DFT results

1. O-Ru(C₆H₆)(chd·H)*-modified a-HfO₂ (6.7 OH per square nanometre), the chemisorbed product of O-H* + Ru(C₆H₆)(chd) → O-Ru(C₆H₆)(chd·H)*, reaction Ru(C6H6)(chd·H)* + H2 → RuH(C6H6)* + chd·H2, 1.19 nm² cell: ωB97M-V//r2SCAN+rVV10 (remark: not checked against measurements; one patch of a glass that a learned potential made; other bonds change too) reaction energy (from the separated reactants to the adsorbed products) 0.10 eV, reaction energy (from the separated reactants to the separated products) 0.62 eV, desorption energy of the gaseous product 0.52 eV